{"compound": "Mg3MoO6", "space_group": "R3", "system": "Li substituting for Mg (site 1 of 3), 1 in 21", "method": "DFT (r2SCAN)", "net spin magnetization integrated over the cell [μB]": 1, "max. atomic spin moment m_s [μB]": 0.195}
{"compound": "beta-HgB4O7", "system": "V_Hg⁰ defect, supercell of 48 atoms", "method": "DFT (r2SCAN)", "net spin magnetization integrated over the cell [μB]": 2, "max. atomic spin moment m_s [μB]": 0.346}